At the r²SCAN+rVV10 level, polar orthorhombic (Pca21) Hf₀.₅Zr₀.₅O₂ with Sc on 12.5% of the cation sites and compensating vacancies on 3.12% of the O sites ((001) film at -2% biaxial strain, one quasi-random Hf14Zr14Sc4O62 cell, lowest unconstrained path found for polarization reversal in 32 formula units) (remark: not checked against measurements; the polar phase is strongly distorted) shows a switching barrier Eb of 20.8 meV per formula unit.